[WC] Cd6 Pb2 S1 Se4 Te3 (Fmm2): me* = 0.22 m_0
[HSE] As3 Cd6 P9 Si5 Sn1 (P1), far pair: calculated largest spacing between adjacent energy levels near the Fermi level = 1.943 eV, calculated highest occupied to lowest unoccupied eigenvalue gap = 1.943 eV, pair binding energy (negative = bound) = -0.036 eV
[MACE-MPA-0 (machine-learned potential)] Zr2Zn3 (P4/mbm) (remark: doubtful: the cell is unstable against strain in DFT): shear modulus (VRH average) = 42.86 GPa, polycrystalline Young's modulus (Hill) = 111.6 GPa, c11 = 122.4 GPa, c12 = 72.20 GPa, c13 = 78.04 GPa, c33 = 146.4 GPa
[HSE] Ag1 Al1 Mo3 Nb3 (R3), neutral antisite niobium on the molybdenum sublattice, 32-atom cell, from the pure elements (remark: doubtful: it includes the strain energy of another functional's geometry): formation energy = -0.10 eV
[GGA-PBEsol] Al5 As6 In1 (C2), substitutional magnesium impurity at the indium site, 1 in 4: ΔE_sub = 0.22 eV
[r²SCAN] (101)-oriented Fe1 Pt2 surface (I41/amd), 7.6 Å film: mean nearest-neighbour distance = 2.575 Å, vertical distance between the film's topmost and bottommost nuclei = 6.593 Å, min. internuclear distance = 2.488 Å
[SevenNet-0 (machine-learned potential)] Nb2 O6 Ta1 (P42/mnm): c44 = 58.64 GPa, Poisson's ratio (Hill) = 0.351
[GGA-PBEsol] (110)-oriented Ge2 Hf1 Zr1 surface (Pmc21), 9.4 Å film: density of states N(E) averaged over approximately EF ± 0.2 eV = 0.604 states/eV per atom
[HSE] Mo1 Ta3 (Pmma): density of states N(E) averaged over approximately EF ± 0.2 eV = 0.725 states/eV per atom
[HSE] (100)-oriented C1 Ge2 surface (I-4m2), 3.5 Å film: electron work function = 4.65 eV
[GGA-PBEsol] BaSiP2O8 (C2/m), As substituting for P, 1 in 8 (remark: doubtful: the cell isn't fully relaxed): ΔE_sub = 4.14 eV
[r²SCAN] ferroelectric orthorhombic ZrO2, substitutional copper impurity at the zirconium site, 1 in 8: total spin moment per cell = 1 μ_B, largest on-site spin moment = 0.401 μ_B